Crystal, Symmetry, Case, Functional, Remark, Result
aqueous-phase Ti–O bond scission by HF + H3O⁺ in the TiO2 model cluster Ti(OH)3-OTi(OH)3, -, "3 additional explicit water molecules, 1 M preassociated etchant, incoming ligand binds to the metal first", PBE0-D3(BJ)/SMD//B3LYP-D4, "this method missed its lab check; the change with temperature is unreliable; rough, as its top isn't a saddle; the metal has fewer neighbors than in many solids, so may react far more easily than its film; the metal may hold too few waters; ωB97M-V's barriers on metals are below measured ones; forms with a further bridge, which can be much lower, were left out", lg(k/s⁻¹) per bond from Eyring theory at 80 °C and c(preassociated etchant) = 1 mol/L 4.7
a-In-Zn-O (cation ratio In:Zn = 1:5), -, "Zn atom (bonded to 5 O; 2.64 Å from the defect) at interstitial H (charge +1; as a hydroxyl; nearest metals Zn at 2.4 Å, Zn at 2.5 Å, Zn at 2.5 Å, Zn at 2.6 Å and Zn at 2.6 Å)", r2SCAN meta-GGA, such values missed their lab check; a learned potential made the glass; includes a lasting rearrangement of the glass, ⁶⁷Zn quadrupole coupling C_Q (eQV_zz/h) 15.6 MHz; electric field gradient asymmetry parameter 0.46
alpha-Al2O3, R-3c, "Ca on Al's site next to Si on Al's site, in its lowest form at each charge", HSE06 hybrid DFT, the supercell may bias an open shell's anisotropy; not checked against measurements, thermodynamic transition level ε(+1/0) relative to the valence band maximum at a hydrostatic volumetric strain of -1.5% 0.694 eV; thermodynamic transition level ε(+1/0) relative to the valence band maximum at a hydrostatic volumetric strain of +1.5% 0.726 eV; (+1/0) charge transition level above the VBM at -2% biaxial strain in the (001) plane 0.706 eV; (+1/0) charge transition level above the VBM at +2% biaxial strain in the (001) plane 0.514 eV; ε(+1/0) − E_VBM for the lowest-energy orientation under [100] uniaxial stress at -1% strain 0.728 eV; ε(+1/0) − E_VBM for the lowest-energy orientation under [100] uniaxial stress at +1% strain 0.703 eV
ZrB2, P6/mmm, Sb on B's site, PBEsol on r2SCAN geometries, not checked against measurements; may not be converged with the cell's size, "defect formation energy of dissolved Sb, chemical potentials fixed by bulk Sb and bulk B 7.35 eV"
free-standing (112) slab of tetragonal (P42/nmc) HfO2 with 8 cation layers, -, "H2O adsorbed on both surfaces at 2 per 36 Å² each, indexed to lattice parameters 3.6, 3.6 and 5.2 Å", PBEsol on r2SCAN+rVV10 geometries, not checked against measurements; it may have no barrier to the lower form; sensitive to the arrangement of H; only metastable, magnitude of the vacuum-level offset between the two faces 0.02 eV
the gas-phase protolysis Al(CH3)3 + CH3SH → Al(CH3S)(CH3)2 + CH4, -, -, PBE0-D3(BJ)//ωB97X-D3(BJ), the same calculation in ωB97M-V missed its lab check on activation energies, "Δ‡H at 298 K (singlet PES, referenced to separated reactants) -5.2 kJ mol⁻¹"
wurtzite GaN, No. 186, "B atom occupying a Ga lattice site next to a native N interstitial, charge +1, Cs symmetry, atom: the defect's N, with 1 N, 1 B and 1 Ga as neighbours", r2SCAN meta-GGA, -, "Einstein wavenumber ν̃_E in the stiffest direction with the remaining atoms held fixed 1092 cm^-1; ν̃_E (intermediate-stiffness axis, all other atoms fixed) 485 cm^-1; lowest vibrational wavenumber from the single-atom partial Hessian (all other atoms frozen) 361 cm^-1"
the reaction SiH2Br2* → SiH2Br* + Br* on Sc/Si-terminated ScSi(010) (axes c < a < b), -, -, harmonic transition-state theory on rev-vdW-DF2, this method missed its lab check on barriers; an adsorbate has partly split; it probably has a faster way to split; no saddle was found on the path, "200 °C forward rate constant, log10(k/s⁻¹) 13.0; 300 °C forward rate constant, log10(k/s⁻¹) 13.1; 400 °C forward rate constant, log10(k/s⁻¹) 13.1"